AM05 predicts that a Fe substitutional on Co (Fe_Co) in tetragonal yttrium ruthenium cobalt silicide (Y2Ru3CoSi4) [P-4m2] (1-in-4 replacement) has a density of states within about 0.4 eV of the Fermi energy of 0.522 states/eV per atom.
rev-vdW-DF2 gives the (100) surface of tetragonal Sc2Pd2Sn intermetallic [P4/mbm] (7.5-Å-thick slab) a work function Φ of 3.84 eV.
HSE03 predicts that tetragonal titanium iridium germanide (Ti2IrGe2) [P4/mnc] has a calculated energy band gap of 0.00 eV.
DFT-PBEsol predicts that the (010) surface of Pt6Cu5Al [Cmmm] (17.6 Å film) has a work function Φ of 5.22 eV.